Calculated properties

crystal & system & functional & remark & infrared intensity per cell for polarization perpendicular to the surface [km/mol] \\
\hline
(101)-oriented alpha-cristobalite SiO₂ with 4.9 Q3 Si-OH surface sites per nm² & band of the O-H stretch of weakly hydrogen-bonded OH bonded to Si (the lower in wavenumber of 2 such; one mode per cell) at the reacting site before the step O-H* + Hf(OEt)4 → O-Hf(OEt)3* + EtOH, 1.6 nm² cell & rev-vdW-DF2 & not checked against measurements & 17 \\